HSE06 predicts that an O vacancy with added N near the interface of amorphous Al2O3 on amorphous InGaZn4O7 (2.2 Å into the amorphous InGaZn4O7 from interface 1) (remark: one site in one model; includes a wider rearrangement of the stack; this method missed its lab check) has a thermodynamic transition level ε(+3/+2) relative to the valence band maximum of amorphous InGaZn4O7 of 1.22 eV, a thermodynamic transition level ε(+3/0) relative to the valence band maximum of amorphous InGaZn4O7 of 1.32 eV and a thermodynamic transition level ε(+2/0) relative to the valence band maximum of amorphous InGaZn4O7 of 1.37 eV. r²SCAN+rVV10 gives Pca2₁ HfO2 with 3.12% Ba on cation sites, compensated by vacancies on 1.56% of O sites (epitaxially strained to the (001) plane of the polar phase at -2% biaxial strain, in its own lowest-energy orientation, single Hf31BaO63 SQS) (remark: not checked against measurements) a smallest of the three pseudocubic lattice parameters of 4.919 Å, a length of the middle pseudocubic axis of 5.148 Å and a longest pseudocubic lattice constant of 5.270 Å. PBEsol on r²SCAN geometries predicts that the model's 3 O atoms bonded to two Hf in the amorphous HfO2 in a stack of metal-insulator-metal structure with Ru(0001) electrodes and an amorphous HfO2 dielectric (remark: atoms' shifts narrowly missed their lab check; one small model of the interface; the stack has a lower, rebuilt form; the shift's zero is unsure by a few tenths of an eV) has a mean O 1s binding energy shift in the initial-state approximation, relative to the average binding energy in amorphous HfO2 at 3–5.5 Å from the metal of -0.60 eV, a lower end of the range of initial-state O 1s XPS shifts relative to the mean line 3 to 5.5 Å away from the metal in amorphous HfO2 of -0.62 eV and a highest O 1s binding energy shift in the initial-state approximation, relative to the average binding energy in amorphous HfO2 at 3–5.5 Å from the metal of -0.57 eV. RPBE predicts that fcc Ir Σ3(112)[1-10] symmetrical tilt grain boundary with Si solute (0.72 nm² per solute atom) (remark: only its sign in r2SCAN was checked against measurements) has a Δ(2γ_int) per solute atom in the Rice-Wang model, solute at its most stable site on either fracture surface (negative = embrittling) of -1.15 eV. HSE06 on r²SCAN geometries gives an O atom (bonded to 1 In, 1 Ga and 1 Zn; 2.98 Å from the defect) at an O vacancy (charge 0; the missing O was bonded to 1 In, 1 Ga and 2 Zn; nearest metals Ga at 1.6 Å, Zn at 1.9 Å, Zn at 2.5 Å, In at 2.5 Å and Ga at 3.5 Å) in amorphous InGaZnO4 (cooled at 3 K/ps) (remark: such values missed their lab check; a learned potential made the glass) a C_Q(¹⁷O) of 5.20 MHz. PBE0-D3(BJ) predicts that the gas-phase reaction Al(CH3O)I2 → AlI2 + CH3O (remark: not checked against measurements) has a molar enthalpy of reaction at 298 K of 423.5 kJ/mol and a reaction entropy change, ΔS_r, at 298 K and 1 bar of 161 J/(mol K). ωB97X-D3(BJ) predicts that gaseous Ag(PH3) (name: (phosphine)silver) has a Hirshfeld charge q(Ag) of -0.13 e, a Hirshfeld charge of the phosphine ligand of 0.14 e, a Hirshfeld spin population ρ_spin(Ag) of 0.89 and a Hirshfeld spin population on the PH₃ ligand of 0.11. LAK on r²SCAN geometries predicts that a Ga atom (neighbours O at 1.86, 1.87, 1.88, 1.94 and 2.35 Å; nearest metal Ga at 3.10 Å; 2.8 Å from the defect) at interstitial H (charge 0; as H on metal; nearest metals Ga at 2.0 Å, Ga at 2.7 Å, Ga at 2.8 Å, Ga at 3.0 Å and Ga at 3.1 Å) in amorphous In-Ga oxide (In:Ga = 1:2) (remark: a learned potential made the glass; this form is never the stable one in HSE06) has a s-like net spin within the atom's PAW radius of -0.001 electrons, a n_p↑ − n_p↓ within the atomic PAW sphere of -0.002 electrons and a net spin of d character in the atom's projector augmented-wave sphere of -0.001 electrons.